Simulation summary

| Crystal | Case | Theory | Remark | Result |
|---|---|---|---|---|
| otherwise H-passivated Si(001)-2×1 surface with non-rebonded SB steps | reaction SiH2Cl* + H* → SiH2* + HCl(g) (elimination from an adsorbed fragment; the group's Cl leaves with the other site's H) at two neighbouring atoms of a step's edge (Si-SiH2Cl and Si-H), slab model with a 4.73 nm² lateral cell | HSE06-D3(BJ)//r2SCAN+rVV10 with a ωB97M-V cluster correction | not checked against measurements; a lower path may exist; the path's product lies well above the lowest | reverse barrier from the adsorbed products -0.02 eV; overall reaction barrier, maximum energy rise from any state to a subsequent state, including product desorption 3.65 eV |
| clean (0001) facet of Ru | tricarbonyl(trimethylenemethane)ruthenium adsorbed on a full inhibitor layer of methanethiol (bound by MeSH → CH3S* + ½ H2; 6.3 per nm²), less one molecule per cell,, 1.57 nm² of surface per supercell | r2SCAN+rVV10 | not checked against measurements | molecular adsorption energy (negative if bound) -0.62 eV |